Simulation summary

rhombohedral Cd₃Pb₂STe₄ (R3m, no. 160) was studied in hybrid DFT (HSE06), where its volume equals 37.2 Å³/atom. Within DFT (r2SCAN), trigonal ZrSn₂O₆ (P3̄1m, no. 162) is found to have a static dielectric constant ε0 of 17.9.